DFT results

interface between amorphous Y0.7Ti0.3O1.65 and GaN
functional: dielectric-dependent PBE0
remark: a learned potential made the glass
calculated insulator gap: 5.52 eV

amorphous Y1O1.29N0.14 on 4H-SiC
functional: dielectric-dependent PBE0
remark: a learned potential made the glass
calculated insulator gap: 4.31 eV

interface between amorphous Sc2O3 and GaN
functional: dielectric-dependent PBE0
remark: a learned potential made the glass
calculated insulator gap: 5.78 eV

amorphous Be0.9Y0.1O1.05 on 4H-SiC
functional: dielectric-dependent PBE0
remark: a learned potential made the glass
calculated insulator gap: 7.51 eV

interface between amorphous Si0.3Ti0.7O2 and GaN
functional: dielectric-dependent PBE0
remark: a learned potential made the glass
calculated insulator gap: 5.90 eV

interface between amorphous Si0.6Sr0.4O0.97N0.42 and GaN
functional: dielectric-dependent PBE0
remark: a learned potential made the glass
calculated insulator gap: 5.83 eV

interface between amorphous Al0.7B0.3O0.6N0.6 and GaN
functional: dielectric-dependent PBE0
remark: a learned potential made the glass
calculated insulator gap: 5.44 eV

interface between amorphous Be0.8Zr0.2O1.2 and 4H-SiC
functional: dielectric-dependent PBE0
remark: a learned potential made the glass
calculated insulator gap: 7.11 eV

amorphous Ti0.9Hf0.1O2 on 4H-SiC
functional: dielectric-dependent PBE0
remark: a learned potential made the glass
calculated insulator gap: 4.67 eV

interface between amorphous Al0.7Sn0.3O1.65 and GaN
functional: dielectric-dependent PBE0
remark: a learned potential made the glass
calculated insulator gap: 5.10 eV

interface between amorphous Si0.7Er0.3O1.59N0.18 and GaN
functional: dielectric-dependent PBE0
remark: a learned potential made the glass; 4f levels left out
calculated insulator gap: 7.34 eV

interface between amorphous Ti0.9Ga0.1O1.95 and GaN
functional: dielectric-dependent PBE0
remark: a learned potential made the glass
calculated insulator gap: 4.77 eV